Calculated properties

crystal; case; method; remark; shortest Ti–O bond length [Å]; length of the longest titanium–oxygen bond [Å]; substrate–adsorbate bond distance d(Ti–O) [Å]
bare rutile TiO2(110); "surface Ti atom (bonded to 5 O, and to O of the adsorbate; 1.3 Å below the adsorbate-free surface's top heavy atom; one of 2 alike) beside reacted acetic acid (split into C2H3O2 (on Ti) and H (on O)), coverage 0.87 per nm²"; r2SCAN+rVV10; other products may be lower; 1.93; 1.96; 2.04